Computed values

Task: estimate the r2SCAN-D4//PBE0-D3(BJ) result for the gas-phase reaction HfCp2(OiPr)2 → HfCp2(OH)(OiPr) + propene (remark: not checked against measurements).
Answer: molar enthalpy of reaction, Δ_rH_m, at 298 K 73.9 kJ mol⁻¹

Task: estimate the PBE0-D3(BJ) result for the gas-phase reaction CH3C(CH2)NC(CH3)NC(CH3)CH3 → CH3C(CH3)NC(CH3)NH + CH2CCH2 (remark: not checked against measurements).
Answer: 298 K enthalpy of reaction 151.7 kJ mol⁻¹ and entropy change on reaction at a temperature of 298 K and a pressure of 1 bar 171 J/(mol K)

Q: What does PW6B95-D3(BJ)//ωB97X-D3(BJ) give for the gas-phase reaction MoCl5 + cyclo[NHSiH2NHSiH2] → Mo(NHSiH2NHSiH2Cl)Cl4 (second reactant: a molecular model of a silazane ring of two Si; surface modeled: silicon nitride) (remark: not checked against measurements; a structure keeps a stray imaginary mode)?
A: The H(products) − H(reactants) at 298 K is -155.0 kJ mol⁻¹.

Q: What does ωB97M-V//PBE0-D3(BJ) give for the gas-phase reaction Al(CH3)2Cl → Al(CH3)2 + Cl (remark: not checked against measurements)?
A: The 298 K enthalpy of reaction is 522.1 kJ mol⁻¹.

Q: What does r2SCAN+rVV10//PBE0-D3(BJ) give for the gas-phase reaction Ru(PhEt)(chd) → Ru(chd) + PhEt (PhEt: ethylbenzene, chd: 1,3-cyclohexadiene) (remark: not checked against measurements)?
A: The 298 K enthalpy of reaction is 323.1 kJ mol⁻¹.

Q: What does ωB97M-V//ωB97X-D3(BJ) give for the ReCl4 + HCl abstraction channel of the gas-phase H + ReCl5 reaction (remark: this method missed its lab check on transition metals' reaction enthalpies; strong spin-orbit coupling is left out)?
A: The H(products) − H(reactants) at 298 K is -182.8 kJ mol⁻¹, the free enthalpy of reaction ΔrG at 100 °C and 1 bar is -203.4 kJ mol⁻¹, the free enthalpy of reaction ΔrG at 200 °C and 1 bar is -207.9 kJ mol⁻¹, the free enthalpy of reaction ΔrG at 300 °C and 1 bar is -212.0 kJ mol⁻¹ and the free enthalpy of reaction ΔrG at 400 °C and 1 bar is -215.8 kJ mol⁻¹.

Task: estimate the PW6B95-D3(BJ)//ωB97X-D3(BJ) result for the gas-phase reaction CoCp(CO) + Si(OH)2(OSiH3)2 → CoH(OSi(OH)(OSiH3)2)Cp(CO) (second reactant: a molecular model of a geminal silanol; surface modeled: silica) (remark: not checked against measurements).
Answer: H(products) − H(reactants) at 298 K 17.2 kJ mol⁻¹

Q: What does ωB97M-V//PBE0-D3(BJ) give for the gas-phase reaction V(OtBu)4 + H2O → V(OH)(OtBu)3 + tBuOH (remark: not checked against measurements)?
A: The molar enthalpy of reaction, Δ_rH_m, at 298 K is 21.8 kJ mol⁻¹, the Gibbs free energy of reaction at 298 K and 1 bar is 7 kJ mol⁻¹, the Gibbs free energy of reaction at 500 K and 1 bar is -6 kJ mol⁻¹ and the Gibbs free energy of reaction at 700 K and 1 bar is -20 kJ mol⁻¹.

Q: What does ωB97M-V//PBE0-D3(BJ) give for the gas-phase reaction Zr(iBu)4 → ZrH(iBu)3 + Me2C=CH2 (remark: not checked against measurements)?
A: The molar enthalpy of reaction, Δ_rH_m, at 298 K is 103.0 kJ mol⁻¹, the Gibbs free energy of reaction at 298 K and 1 bar is 54 kJ mol⁻¹, the Gibbs free energy of reaction at 500 K and 1 bar is 17 kJ mol⁻¹ and the Gibbs free energy of reaction at 700 K and 1 bar is -21 kJ mol⁻¹.

Q: What does PW6B95-D3(BJ)//ωB97X-D3(BJ) give for the metathesis reaction SiCl4 + SiH2I2 → SiCl3I + SiH2ClI in the gas phase (remark: not checked against measurements)?
A: The H(products) − H(reactants) at 298 K is 6.0 kJ mol⁻¹.

Q: What does r2SCAN-D4//ωB97X-D3(BJ) give for Ru(CO)4 + SiH2Cl2 → Ru(SiH2Cl)Cl(CO)4 (gas phase, oxidative addition) (remark: the same calculation in ωB97M-V missed its lab check on transition metals' reaction enthalpies)?
A: The H(products) − H(reactants) at 298 K is -81.7 kJ mol⁻¹.

Task: estimate the r2SCAN-D4//ωB97X-D3(BJ) result for the gas-phase abstraction HfF4 + H → HfF3 + HF (remark: the same calculation in ωB97M-V missed its lab check on transition metals' reaction enthalpies; strong spin-orbit coupling is left out).
Answer: H(products) − H(reactants) at 298 K 100.9 kJ mol⁻¹